When a B2 TmTl(111)/stannite-type Cu2CdGeTe4(001) junction is calculated with r²SCAN+rVV10 (remark: this method failed a lab check: work of separation), the interfacial work of separation is 2.14 J/m².

When scheelite-type CaZnF4(001) on top of trigonal BaMg2As2(0001) is calculated with r²SCAN+rVV10 with HSE06 band edges, the valence band offset (CaZnF4 relative to BaMg2As2) is -5.10 eV and the conduction band offset (CaZnF4 relative to BaMg2As2) is 1.15 eV.

When a tetragonal Sn(100)/cubic LaSe(100) junction, fit 2 is calculated with r²SCAN+rVV10, the interfacial work of separation is 1.47 J/m², the shortest interatomic distance across the interface is 3.32 Å and the contact potential is 1.89 eV.

When P3121 GeO2(10-10) on P4/mmm Ca3BN3(110) is calculated with r²SCAN+rVV10 with HSE06 band edges, the valence band offset (GeO2 relative to Ca3BN3) is -4.46 eV.

When CaF2-type NiSi2(110)/NaCl-type LiI(110) is calculated with r²SCAN+rVV10 with HSE06 band edges (remark: this method failed a lab check: a barrier's change between two metals on one substrate), the n-type SBH is 2.77 eV and the p-type SBH is 2.20 eV.

When MgZrO3 (R3c) is calculated with HSE, the calculated E_gap is 6.46 eV.

When the InAlAs (In fraction 0.4375)/AlAs heterojunction on a (001) In0.4375Al0.5625As substrate is calculated with HSE06 with spin–orbit coupling, the conduction band offset (AlAs relative to In0.4375Al0.5625As) is -0.00444 eV, the valence band offset (In0.4375Al0.5625As relative to AlAs) is 0.110 eV, the calculated band gap Eg of In0.4375Al0.5625As is 1.59 eV and the calculated band gap Eg of AlAs is 1.69 eV.

When a tetragonal Sr2TiO4(001)/cubic ZnAl2O4(100) junction is calculated with r²SCAN+rVV10, the shortest interatomic distance across the interface is 1.72 Å and the interface dipole Δ is -1.81 eV.

We ran r²SCAN on Rh2Si on Ge(001) and found that its specific interfacial energy is 0.731 J/m².

We ran HSE06 with spin–orbit coupling on the In0.125Al0.8125Ga0.0625N/GaN heterojunction on a (10−10) GaN substrate (remark: this method failed a lab check: barrier for holes) and found that its valence band offset (In0.125Al0.8125Ga0.0625N relative to GaN) is -0.403 eV.

We ran r²SCAN+rVV10 on Cmc21 Sr2Nb2O7(010) on P42/mnm SnO2(100) and found that its interfacial work of separation is 0.571 J/m², its shortest interatomic distance across the interface is 2.28 Å and its interface dipole Δ is -1.10 eV.

When Fm-3m MgSe(100) on P-4m2 InGaP2(100) [zincblende (110)] is calculated with r²SCAN+rVV10, the interfacial work of separation is 0.736 J/m², the shortest interatomic distance across the interface is 2.63 Å and the interface dipole Δ is -0.827 eV.

We ran r²SCAN+rVV10 with HSE06 band edges on P63/mmc Re(0001) on Cmc21 Si2N2O(010), fit 3 (remark: this method failed a lab check: a barrier's change between two metals on one substrate) and found that its n-type SBH is 4.10 eV and its p-type SBH is 2.55 eV.

We ran r²SCAN+rVV10 on a monoclinic Pt3Si(10-1)/orthorhombic BaB2Se6(001) junction and found that its shortest interatomic distance across the interface is 2.41 Å and its interface dipole Δ is 0.305 eV.

We ran r²SCAN+rVV10 on a cubic Si(110)/rhombohedral SrCN2(01-12) junction, fit 2 and found that its interfacial work of separation is 0.913 J/m², its shortest interatomic distance across the interface is 1.83 Å and its interface dipole Δ is 3.59 eV.

When B2 TlCl(100) on top of NaCl-type NdN(100) is calculated with r²SCAN+rVV10 with HSE06 band edges (remark: 4f levels left out), the valence band offset (TlCl relative to NdN) is -1.27 eV and the conduction band offset (TlCl relative to NdN) is 0.496 eV.

When Fm-3m Ni(100) on Pa-3 MgTe2(100) is calculated with r²SCAN+rVV10 with HSE06 band edges (remark: this method failed a lab check: a barrier's change between two metals on one substrate), the n-type SBH is 0.601 eV and the p-type SBH is 1.14 eV.

When NiSi3 on top of a-HfSiO4 is calculated with r²SCAN (remark: a learned potential made the glass; this method failed a lab check: effective work function on HfO₂), the eWF is 4.31 eV.

We ran r²SCAN+rVV10 on P63/mmc C(0001) on P-1 CaGe2O5(10-1) and found that its shortest interatomic distance across the interface is 2.81 Å and its interface dipole Δ is -0.172 eV.

We ran r²SCAN+rVV10 on a palmierite-type Ba3V2O8(0001)/cubic Rb2O(111) junction and found that its interfacial work of separation is 0.628 J/m², its shortest interatomic distance across the interface is 2.54 Å and its interface dipole Δ is 1.32 eV.

We ran r²SCAN+rVV10 on a 413 MAX phase AlTi4N3(0001)/B2 SmRh(110) junction, fit 3 and found that its interfacial work of separation is 3.48 J/m², its shortest interatomic distance across the interface is 2.40 Å and its contact potential is 1.48 eV.

We ran r²SCAN+rVV10 on P63/mmc Ru(0001) on Fm-3m LaTe(100) and found that its interfacial work of separation is 2.32 J/m², its shortest interatomic distance across the interface is 2.68 Å and its contact potential is 2.33 eV.

We ran r²SCAN+rVV10 with HSE06 band edges on ML GeSe contacted by Bi(01-12) (remark: this method failed a lab check: a barrier's change between two contacts, against spectra) and found that its n-type SBH is 1.02 eV and its p-type SBH is 0.850 eV.

When monoclinic Cu2GeS3(010) on top of cubic AlP(110) is calculated with r²SCAN+rVV10 with HSE06 band edges, the valence band offset (Cu2GeS3 relative to AlP) is 0.954 eV and the conduction band offset (Cu2GeS3 relative to AlP) is -0.0811 eV.

We ran r²SCAN with HSE06 band edges on TiSi on an InAlP2(110) substrate (remark: this method failed a lab check: a barrier's change between two contacts on one III–V crystal; this method failed a lab check: a barrier's change between two nitrides or other such compounds on Si or Ge) and found that its n-type SBH is 1.02 eV and its p-type SBH is 1.21 eV.

When an orthorhombic FeB(210)/hexagonal WC(10-10) junction is calculated with r²SCAN+rVV10, the interfacial work of separation is 4.18 J/m², the shortest interatomic distance across the interface is 1.59 Å and the contact potential is -0.403 eV.

We ran r²SCAN+rVV10 on the Pt3Sn(111)/SnO2(110) interface (remark: this method failed a lab check: a work of adhesion's change between two substrates) and found that its interfacial work of separation is 1.39 J/m², its work of adhesion (capped at twice the metal surface energy) is 1.39 J/m² and its contact angle is 101 deg.

We ran r²SCAN+rVV10 on Pm-3m ScPt(110) on Pm-3m RbCaF3(110), fit 4 and found that its shortest interatomic distance across the interface is 2.01 Å and its interface dipole Δ is 1.01 eV.

We ran r²SCAN+rVV10 on a Bi2Te2Se/MoTeS van der Waals heterostructure and found that its Eb is 15.7 meV/Å^2, its d_int is 3.48 Å and its interface dipole Δ is -0.103 eV.

When cubic CsPbF3(110) on top of tetragonal BaTiO3(100), fit 3 is calculated with r²SCAN+rVV10 with HSE06 band edges, the valence band offset (CsPbF3 relative to BaTiO3) is 1.87 eV and the conduction band offset (CsPbF3 relative to BaTiO3) is 1.35 eV.

We ran r²SCAN on the strontium magnesium oxide Sr3MgO (Pm-3m, cubic) and found that its density ρ is 3.37 g/cm³, its E_hull (compound itself excluded from the hull) is 70 meV/atom, its atomization energy per atom is 3.14 eV per atom and its density of states at the Fermi level is 0.72 per eV per atom.

When Fd-3m MgRh2O4(100) on Fm-3m MgS(100) is calculated with r²SCAN+rVV10, the interfacial work of separation is 1.61 J/m², the shortest interatomic distance across the interface is 1.92 Å and the interface dipole Δ is 0.995 eV.